First-principles data

compound, system, method, remark, axial ⁹¹Zr hyperfine coupling b (A∥ = a + 2b) [MHz]
m-zirconium dioxide, "interstitial zirconium (Zrᵢ), charge -1, spin 1/2, about C1 symmetry, nucleus: Zr with 7 O at 2.10 to 2.36 Å and 1 Zr at 2.63 Å, 5.11 Å from the atom with the most spin", PBEsol on HSE06 geometries, "hardly checked against measurements for such a metal; the orbital term is left out, and may be large; the isotropic part lacks core polarization", -3.99